Simulation summary

[PBEsol ΔSCF on HSE06 geometries] SiO2 on diamond(111), mean line of the regular Si atoms inside the amorphous SiO2 in a stack (remark: one small model of the interface): core-level Si 2p binding energy (from the valence band maximum of diamond, calibrated to one measured line) = 103.57 eV